DFT results

Hf3O3N2 (space group Cmcm, no. 63), chromium substitutional on hafnium, Wyckoff position 8f (0, 0.14, 0.56) by HSE06 => charge-state transition level (-1/-2) referenced to the VBM 3.43 eV, charge-state transition level (-1/-2) under the CBM 1.15 eV
Cs2NaC6N9 (space group P6_3/m, no. 176), (10-10)-oriented surface, N termination above Cs2C2N2, from the bulk band edges by HSE06 => ionization energy 6.30 eV
CaNiIn5 (space group P4/mmm, no. 123), (1 1 2)-oriented surface, 2 In termination above CaNiIn by r2SCAN => azimuthally averaged tensile surface stress 1.6 N/m
ErMn4Al8 (space group I4/mmm, no. 139), (1 1 0)-oriented surface, a half layer of Mn termination above 2 Al by r2SCAN => azimuthally averaged tensile surface stress 1.0 N/m
LaRhPd (space group Imma, no. 74), (0 1 1)-oriented surface, Rh termination above La by r2SCAN => work function φ 2.91 eV
Bi4InS7 (space group Cm, no. 8) by r2SCAN+rVV10 => nearest-neighbour In–S distance 2.61 Å, nearest-neighbour Bi–S distance 2.68 Å
zinc bromide (space group I4_1/acd, no. 142), indium substitutional on zinc by r2SCAN+rVV10 with HSE06 band edges => E_ZPL (hole capture, initial charge 0) 2.80 eV, E_rel (h⁺ capture at q = 0) 0.83 eV, average vibrational quantum for hole capture by a center of charge 0 19 meV, lower bound on the electron–phonon coupling strength (Huang–Rhys S) for hole capture at defect charge 0 44.2, classical barrier for nonradiative hole capture in charge state 0 1.18 eV, free-to-bound emission peak (radiative hole capture, initial q = 0) 1.98 eV
BeZnSn2As4 (space group I-4, no. 82), oxygen substitutional on arsenic, at the defect's most favorable μ limit by r2SCAN with HSE06 band edges (remark: further charges may be stable) => formation energy at the VBM for charge state +1 3.71 eV, formation energy at the VBM for charge state 0 4.04 eV, formation energy at the VBM for charge state -1 4.37 eV, formation energy at the VBM for charge state -2 5.56 eV, formation energy at the VBM for charge state -3 6.92 eV